Calculated properties

1. CdSe/InAs heterojunction grown on InAs(110): HSE06 + spin-orbit coupling (remark: this method failed a lab check: barrier for electrons) conduction band offset of InAs with respect to CdSe -0.281 eV
2. InAs0.0625P0.9375/In0.4375Al0.5625As on InP(001): HSE06 + spin-orbit coupling conduction band offset of In0.4375Al0.5625As with respect to InAs0.0625P0.9375 0.338 eV, valence band offset of InAs0.0625P0.9375 with respect to In0.4375Al0.5625As -0.120 eV, computed energy gap of InAs0.0625P0.9375 1.309 eV, computed energy gap of In0.4375Al0.5625As 1.528 eV